{"compound": "Mg6RhGa2", "space_group": "P-62m", "method": "r2SCAN", "number of electrons in occupied 4d states per Rh atom": 9.0, "mean energy of the filled rhodium 4d states measured from the Fermi level [eV]": -2.13, "number of electrons in occupied 4s states per Ga atom": 1.7, "mean energy of the filled gallium 4s states measured from the Fermi level [eV]": -6.03, "number of electrons in occupied 4p states per Ga atom": 3.3, "mean energy of the filled gallium 4p states measured from the Fermi level [eV]": -2.54}
{"compound": "BaRu4Sn6", "space_group": "I-42m", "method": "r2SCAN", "number of electrons in occupied 5p states per Sn atom": 2.5, "mean energy of the filled tin 5p states measured from the Fermi level [eV]": -2.64}
{"compound": "SrAgCu2F8", "space_group": "I-4", "method": "r²SCAN+U", "number of electrons in occupied 4d states per Ag atom": 9.3, "centre of gravity of the occupied Ag 4d states with respect to the top of the valence band [eV]": -2.01, "number of electrons in occupied 3d states per Cu atom": 9.1, "centre of gravity of the occupied Cu 3d states with respect to the top of the valence band [eV]": -2.87, "number of electrons in occupied 2p states per F atom": 5.7, "centre of gravity of the occupied F 2p states with respect to the top of the valence band [eV]": -2.56}
{"compound": "Ho(TeO3)Cl", "space_group": "Pnma", "method": "r2SCAN", "number of electrons in occupied 5d states per Ho atom": 1.2, "centre of gravity of the occupied Ho 5d states with respect to the top of the valence band [eV]": -2.51, "number of electrons in occupied 5s states per Te atom": 1.3, "centre of gravity of the occupied Te 5s states with respect to the top of the valence band [eV]": -7.52, "number of electrons in occupied 5p states per Te atom": 1.9, "centre of gravity of the occupied Te 5p states with respect to the top of the valence band [eV]": -3.68}
{"compound": "Rh2InSi", "space_group": "Pmmn", "method": "r2SCAN", "number of electrons in occupied 3p states per Si atom": 2.4, "mean energy of the filled silicon 3p states measured from the Fermi level [eV]": -4.23}
{"compound": "C30H30CoF6N6O2", "space_group": "P-1", "method": "r²SCAN+rVV10", "number of electrons in occupied 2p states per N atom": 3.2, "centre of gravity of the occupied N 2p states with respect to the top of the valence band [eV]": -5.30, "number of electrons in occupied 1s states per H atom": 0.6, "centre of gravity of the occupied H 1s states with respect to the top of the valence band [eV]": -6.77, "number of electrons in occupied 3d states per Co atom": 7.2, "centre of gravity of the occupied Co 3d states with respect to the top of the valence band [eV]": -1.82}
{"compound": "CsCd2InBr8", "space_group": "P-1", "method": "r²SCAN+rVV10", "number of electrons in occupied 5p states per Cs atom": 6.0, "centre of gravity of the occupied Cs 5p states with respect to the top of the valence band [eV]": -6.64, "number of electrons in occupied 4d states per Cd atom": 10, "centre of gravity of the occupied Cd 4d states with respect to the top of the valence band [eV]": -7.17, "number of electrons in occupied 5s states per In atom": 0.9, "centre of gravity of the occupied In 5s states with respect to the top of the valence band [eV]": -5.75}
{"compound": "Tl4CeY3Se8", "space_group": "R-3m", "method": "r²SCAN+rVV10", "number of electrons in occupied 6s states per Tl atom": 1.9, "centre of gravity of the occupied Tl 6s states with respect to the top of the valence band [eV]": -5.34, "number of electrons in occupied 6p states per Tl atom": 0.9, "number of electrons in occupied 5d states per Ce atom": 1.8, "number of electrons in occupied 4f states per Ce atom": 1.2, "centre of gravity of the occupied Ce 4f states with respect to the top of the valence band [eV]": -0.25}
{"compound": "Rb2TeO4", "space_group": "C2/m", "method": "r2SCAN", "number of electrons in occupied 2p states per O atom": 5.0, "centre of gravity of the occupied O 2p states with respect to the top of the valence band [eV]": -1.26}
{"compound": "LaMg11Al", "space_group": "C2/m", "method": "r2SCAN", "number of electrons in occupied 5d states per La atom": 3.1, "mean energy of the filled lanthanum 5d states measured from the Fermi level [eV]": -1.32, "number of electrons in occupied 4f states per La atom": 0.1, "mean energy of the filled lanthanum 4f states measured from the Fermi level [eV]": -0.94, "number of electrons in occupied 3p states per Al atom": 3.6, "mean energy of the filled aluminum 3p states measured from the Fermi level [eV]": -2.51}
{"compound": "CuPdPuO6", "space_group": "P-1", "method": "r²SCAN+U", "number of electrons in occupied 3d states per Cu atom": 9.2, "centre of gravity of the occupied Cu 3d states with respect to the top of the valence band [eV]": -3.85, "number of electrons in occupied 4d states per Pd atom": 7.9, "centre of gravity of the occupied Pd 4d states with respect to the top of the valence band [eV]": -4.54, "number of electrons in occupied 6d states per Pu atom": 1.5, "centre of gravity of the occupied Pu 6d states with respect to the top of the valence band [eV]": -4.60}
{"compound": "Ag2MnTi2S6", "space_group": "P-31m", "method": "r2SCAN", "number of electrons in occupied 4d states per Ag atom": 9.8, "centre of gravity of the occupied Ag 4d states with respect to the top of the valence band [eV]": -3.85, "number of electrons in occupied 3d states per Mn atom": 5.3, "centre of gravity of the occupied Mn 3d states with respect to the top of the valence band [eV]": -3.00, "number of electrons in occupied 3d states per Ti atom": 2.6, "centre of gravity of the occupied Ti 3d states with respect to the top of the valence band [eV]": -3.52}
{"compound": "NaSrTbCl6", "space_group": "P-31c", "method": "r²SCAN+rVV10", "number of electrons in occupied 5d states per Tb atom": 1.6, "number of electrons in occupied 3p states per Cl atom": 5.6, "centre of gravity of the occupied Cl 3p states with respect to the top of the valence band [eV]": -1.05}
{"compound": "HfFeP", "space_group": "P-62m", "method": "r2SCAN", "number of electrons in occupied 5d states per Hf atom": 3.4, "mean energy of the filled hafnium 5d states measured from the Fermi level [eV]": -3.65, "number of electrons in occupied 3d states per Fe atom": 6.9, "mean energy of the filled iron 3d states measured from the Fermi level [eV]": -2.48, "number of electrons in occupied 3p states per P atom": 3.7, "mean energy of the filled phosphorus 3p states measured from the Fermi level [eV]": -5.38}
{"compound": "ScVFe", "space_group": "Imma", "method": "r2SCAN", "number of electrons in occupied 3d states per Sc atom": 1.9, "mean energy of the filled scandium 3d states measured from the Fermi level [eV]": -1.38, "number of electrons in occupied 3d states per V atom": 4.0, "mean energy of the filled vanadium 3d states measured from the Fermi level [eV]": -1.58, "number of electrons in occupied 3d states per Fe atom": 6.7, "mean energy of the filled iron 3d states measured from the Fermi level [eV]": -2.48}
{"compound": "BaLaInO4", "space_group": "Pca21", "method": "r2SCAN", "number of electrons in occupied 5p states per Ba atom": 5.8, "centre of gravity of the occupied Ba 5p states with respect to the top of the valence band [eV]": -10.44, "number of electrons in occupied 5d states per La atom": 1.2, "centre of gravity of the occupied La 5d states with respect to the top of the valence band [eV]": -1.92, "number of electrons in occupied 4f states per La atom": 0.2, "centre of gravity of the occupied La 4f states with respect to the top of the valence band [eV]": -1.23}